Computed values

According to PET-OMAD-S (machine-learned potential), Sn₂Ge₃Se₅ (Immm) has an atomic volume of 23.4 Å^3/atom.
At the r2SCAN level, AgSbTe (Pnma) shows an atomic volume of 33.3 Å^3/atom.
According to GFN1-xTB (tight binding), GeSi₅ (P3̄m1) has an atomic volume of 22.3 Å^3/atom.
According to PBEsol, RhFeLa₂O₆ (R3̄) has an atomic volume of 12.0 Å^3/atom.
According to r2SCAN, CsH3Cd2S2O10 (C2/m) has an atomic volume of 13.0 Å^3/atom.
At the r2SCAN level, CrPt6Sb (P4/mmm) shows an atomic volume of 15.8 Å^3/atom.
According to PBEsol, zinc-blende SiGe (F-43m) has an atomic volume of 21.5 Å^3/atom.
According to r2SCAN, MnKBr₆ (R3̄) has an atomic volume of 32.4 Å^3/atom.